LiNbO3-type zinc metagermanate [#161] by r²SCAN => length of lattice vector a 5.026 angstrom, unit-cell parameter c 13.06 angstrom, crystal density 6.484 g/cm3, average nearest-neighbor distance 1.897 angstrom, minimum distance from Zn to any other atom 1.977 angstrom
Sc2Cd3SnO8 [Cm], +1% uniaxial strain along [001] by r²SCAN => length of lattice vector a 18.36 angstrom, lattice parameter b 3.351 angstrom, unit-cell parameter c 6.443 angstrom, crystal density 5.712 g/cm3, average nearest-neighbor distance 2.085 angstrom, shortest O–neighbor distance in the first coordination shell 1.980 angstrom
tungsten dinitride [#194] by PBEsol => length of lattice vector a 2.905 angstrom, unit-cell parameter c 7.750 angstrom, crystal density 12.42 g/cm3, average nearest-neighbor distance 1.626 angstrom [measured: WN2 (phase not stated): density 7.7 g/cm³ (298 K)]
ordered Sn₀.₂₅Ge₀.₇₅Se [#6], under uniaxial strain of +0.75% in the [010] direction by rev-vdW-DF2 => length of lattice vector a 4.388 angstrom, lattice parameter b 3.993 angstrom, unit-cell parameter c 11.22 angstrom, crystal density 5.510 g/cm3, average nearest-neighbor distance 2.614 angstrom, shortest Ge–neighbor distance in the first coordination shell 2.560 angstrom
AuPd₃Sn₂ [#164], under uniaxial strain of +2% in the [1-100] direction by PBEsol => length of lattice vector a 4.600 angstrom, unit-cell parameter c 5.680 angstrom, crystal density 12.23 g/cm3, average nearest-neighbor distance 2.719 angstrom, shortest Sn–neighbor distance in the first coordination shell 2.659 angstrom, largest Sn–ligand distance in the first coordination shell 3.187 angstrom
WMo2N3 [P-6m2], -1% uniaxial strain along [0001] by PBEsol => length of lattice vector a 2.834 angstrom, unit-cell parameter c 16.87 angstrom, crystal density 11.82 g/cm3, average nearest-neighbor distance 2.151 angstrom, shortest Mo–neighbor distance in the first coordination shell 2.145 angstrom, largest Mo–ligand distance in the first coordination shell 2.171 angstrom
Al₂As₃Ga₂Sb [#38], under uniaxial strain of +0.75% in the [010] direction by PBEsol => length of lattice vector a 4.091 angstrom, lattice parameter b 8.252 angstrom, unit-cell parameter c 11.53 angstrom, crystal density 4.607 g/cm3, average nearest-neighbor distance 2.484 angstrom, shortest Sb–neighbor distance in the first coordination shell 2.586 angstrom
ordered In₀.₅Al₀.₅Sb [#160], at p = 1 GPa by PBE => length of lattice vector a 4.511 angstrom, unit-cell parameter c 22.11 angstrom, crystal density 4.924 g/cm3, average nearest-neighbor distance 2.720 angstrom, shortest Al–neighbor distance in the first coordination shell 2.673 angstrom, largest Al–ligand distance in the first coordination shell 2.730 angstrom
AlB6N7 [Fmm2], at 2 GPa by r2SCAN+D3(BJ) => length of lattice vector a 6.200 angstrom, lattice parameter b 18.24 angstrom, unit-cell parameter c 4.435 angstrom, crystal density 2.515 g/cm3, average nearest-neighbor distance 1.459 angstrom, shortest Al–neighbor distance in the first coordination shell 1.731 angstrom
lead zirconate titanate 50/50 [#99] by PBEsol => length of lattice vector a 3.990 angstrom, unit-cell parameter c 8.435 angstrom, crystal density 8.033 g/cm3, average nearest-neighbor distance 2.062 angstrom, shortest Pb–neighbor distance in the first coordination shell 2.494 angstrom, largest Pb–ligand distance in the first coordination shell 2.535 angstrom
HfSi₈Ti₂Zr [#38], ε_biax = -1% in the (001) plane by r²SCAN => length of lattice vector a 7.145 angstrom, lattice parameter b 3.562 angstrom, unit-cell parameter c 14.28 angstrom, crystal density 5.391 g/cm3, average nearest-neighbor distance 2.506 angstrom, shortest Ti–neighbor distance in the first coordination shell 2.585 angstrom
CdS₂Se₂Zn₃ [#160] by r²SCAN => length of lattice vector a 3.987 angstrom, unit-cell parameter c 39.29 angstrom, crystal density 4.886 g/cm3, average nearest-neighbor distance 2.394 angstrom, shortest S–neighbor distance in the first coordination shell 2.326 angstrom, largest S–ligand distance in the first coordination shell 2.505 angstrom
O₆Pb₂SbV [#38], under uniaxial strain of +2% in the [010] direction by PBEsol => length of lattice vector a 8.013 angstrom, lattice parameter b 5.739 angstrom, unit-cell parameter c 5.666 angstrom, crystal density 8.707 g/cm3, average nearest-neighbor distance 2.058 angstrom, shortest O–neighbor distance in the first coordination shell 1.923 angstrom
CuIn₅Se₈ [#111], ε_biax = -1% in the (001) plane by PBEsol => length of lattice vector a 5.694 angstrom, unit-cell parameter c 11.55 angstrom, crystal density 5.627 g/cm3, average nearest-neighbor distance 2.524 angstrom, shortest Cu–neighbor distance in the first coordination shell 2.414 angstrom, largest Cu–ligand distance in the first coordination shell 2.414 angstrom
GaPTa [#189], under uniaxial strain of +0.5% in the [0001] direction by PBEsol => length of lattice vector a 6.904 angstrom, unit-cell parameter c 3.361 angstrom, crystal density 10.11 g/cm3, average nearest-neighbor distance 2.583 angstrom, shortest P–neighbor distance in the first coordination shell 2.522 angstrom, largest P–ligand distance in the first coordination shell 2.714 angstrom
AuSbSn₈ [#21] by PBE => length of lattice vector a 6.668 angstrom, lattice parameter b 12.51 angstrom, unit-cell parameter c 6.792 angstrom, crystal density 7.435 g/cm3, average nearest-neighbor distance 2.950 angstrom
dilithium cuprate [#15] by LDA => length of lattice vector a 4.707 angstrom, lattice parameter b 8.981 angstrom, unit-cell parameter c 4.633 angstrom, crystal density 3.790 g/cm3, average nearest-neighbor distance 1.866 angstrom, lattice angle β of the conventional cell 101.7 degrees [measured: Li2CuO2 (Immm): density 3.68 g/cm³ (single crystal, X-ray diffraction)]
Ti6SeS5 [P-6m2], +1.5% biaxial strain in the (0001) plane by PBEsol => length of lattice vector a 3.279 angstrom, unit-cell parameter c 19.23 angstrom, crystal density 4.881 g/cm3, average nearest-neighbor distance 2.468 angstrom, shortest Ti–neighbor distance in the first coordination shell 2.450 angstrom, largest Ti–ligand distance in the first coordination shell 2.570 angstrom
InLiOTe [#25], ε_biax = -0.75% in the (001) plane by PBE => length of lattice vector a 3.729 angstrom, lattice parameter b 4.107 angstrom, unit-cell parameter c 5.748 angstrom, crystal density 5.005 g/cm3, average nearest-neighbor distance 2.315 angstrom, shortest O–neighbor distance in the first coordination shell 2.157 angstrom
N₂PbZr [#156] by PBE+D3(BJ) => length of lattice vector a 3.519 angstrom, unit-cell parameter c 7.296 angstrom, crystal density 6.928 g/cm3, average nearest-neighbor distance 2.133 angstrom, shortest Zr–neighbor distance in the first coordination shell 2.046 angstrom, largest Zr–ligand distance in the first coordination shell 2.090 angstrom
Mn₂OSe [#166], at p = 5 GPa by PBEsol => length of lattice vector a 3.256 angstrom, unit-cell parameter c 16.59 angstrom, crystal density 6.701 g/cm3, average nearest-neighbor distance 2.255 angstrom, shortest O–neighbor distance in the first coordination shell 2.162 angstrom, largest O–ligand distance in the first coordination shell 2.162 angstrom
WMoS4, sheet by PBE => length of lattice vector a 3.185 angstrom, lattice parameter b 5.518 angstrom, average nearest-neighbor distance 2.414 angstrom, distance between the outermost atomic planes 3.135 angstrom, shortest Mo–neighbor distance in the first coordination shell 2.415 angstrom, largest Mo–ligand distance in the first coordination shell 2.421 angstrom
Si9Ge3N16 [P1], -1% biaxial strain in the (100) plane by PBE => length of lattice vector a 5.774 angstrom, lattice parameter b 7.844 angstrom, unit-cell parameter c 7.864 angstrom, crystal density 3.736 g/cm3, average nearest-neighbor distance 1.745 angstrom, shortest N–neighbor distance in the first coordination shell 1.717 angstrom
CGa₂S [#160], under uniaxial strain of -1% in the [0001] direction by PBEsol => length of lattice vector a 3.509 angstrom, unit-cell parameter c 18.17 angstrom, crystal density 4.718 g/cm3, average nearest-neighbor distance 2.083 angstrom, shortest C–neighbor distance in the first coordination shell 1.964 angstrom, largest C–ligand distance in the first coordination shell 2.055 angstrom
Hg₂S₃SeZn₂ [#25] by PBE => length of lattice vector a 4.077 angstrom, lattice parameter b 8.104 angstrom, unit-cell parameter c 5.862 angstrom, crystal density 6.061 g/cm3, average nearest-neighbor distance 2.448 angstrom, shortest Se–neighbor distance in the first coordination shell 2.477 angstrom
Sb2MnFeO6 [R3], +3% uniaxial strain along [0001] by PBEsol => length of lattice vector a 5.517 angstrom, unit-cell parameter c 14.05 angstrom, crystal density 6.056 g/cm3, average nearest-neighbor distance 1.949 angstrom, shortest Mn–neighbor distance in the first coordination shell 1.903 angstrom, largest Mn–ligand distance in the first coordination shell 2.032 angstrom
MoSSe₃W [#156], under uniaxial strain of +3% in the [0001] direction by rev-vdW-DF2 => length of lattice vector a 3.265 angstrom, unit-cell parameter c 13.26 angstrom, crystal density 7.444 g/cm3, average nearest-neighbor distance 2.503 angstrom, shortest Se–neighbor distance in the first coordination shell 2.541 angstrom, largest Se–ligand distance in the first coordination shell 2.542 angstrom
ordered Sb₂S₁.₅Te₁.₅ [#12], ε_biax = +0.75% in the (100) plane by PBE+D3(BJ) => length of lattice vector a 20.00 angstrom, lattice parameter b 4.103 angstrom, unit-cell parameter c 6.957 angstrom, crystal density 5.640 g/cm3, average nearest-neighbor distance 2.776 angstrom, shortest Sb–neighbor distance in the first coordination shell 2.603 angstrom
Al₂Ga₃InN₆ [#8], ε_biax = -0.5% in the (001) plane by PBE => length of lattice vector a 11.91 angstrom, lattice parameter b 3.223 angstrom, unit-cell parameter c 7.739 angstrom, crystal density 5.345 g/cm3, average nearest-neighbor distance 1.942 angstrom, shortest In–neighbor distance in the first coordination shell 2.100 angstrom
Ba₂O₆SnTi [#38] by r²SCAN => length of lattice vector a 8.081 angstrom, lattice parameter b 5.798 angstrom, unit-cell parameter c 5.820 angstrom, crystal density 6.543 g/cm3, average nearest-neighbor distance 2.131 angstrom, shortest Ba–neighbor distance in the first coordination shell 2.822 angstrom
Al₂Ga₂InP₅ [#160], ε_biax = +3% in the (11-20) plane by PBEsol => length of lattice vector a 3.986 angstrom, unit-cell parameter c 49.52 angstrom, crystal density 3.467 g/cm3, average nearest-neighbor distance 2.411 angstrom, shortest P–neighbor distance in the first coordination shell 2.399 angstrom, largest P–ligand distance in the first coordination shell 2.595 angstrom
CdGe2I6 [P-3m1] by rev-vdW-DF2 => length of lattice vector a 4.244 angstrom, unit-cell parameter c 20.72 angstrom, crystal density 5.236 g/cm3, average nearest-neighbor distance 3.016 angstrom